r2SCAN predicts that Sc$_{3}$MgN [C2/m] has a magnetic moment of 0.2 μ_B/atom. r2SCAN+rVV10 predicts that Yb$_{2}$CdSb$_{2}$ [Cmc2$_{1}$] has an imaginary part of the dielectric constant due to interband transitions at 0.5 eV of 13, an imaginary part of the dielectric constant due to interband transitions at 0.75 eV of 13, an imaginary part of the dielectric constant due to interband transitions at 1 eV of 11, an imaginary part of the dielectric constant due to interband transitions at 1.25 eV of 10, an imaginary part of the dielectric constant due to interband transitions at 1.5 eV of 7.6 and an imaginary part of the dielectric constant due to interband transitions at 2 eV of 5.8. r2SCAN predicts that CaMg2AsP [P3m1] has an elastic modulus c$_{11}$ of 119 GPa, an elastic modulus c$_{12}$ of 37.9 GPa, an elastic modulus c$_{13}$ of 27.5 GPa, an elastic modulus c$_{33}$ of 101 GPa, an elastic modulus c$_{44}$ of 46.4 GPa and an elastic modulus c$_{14}$ of -1.1 GPa. r2SCAN gives Na2ZrSe2S [C2/m] a hole eff. mass (a direction) of 0.40 m0, a m$_{h}$* (∥ b) of 1.9 m0 and an effective hole mass along the ab-plane normal of 2.0 m0.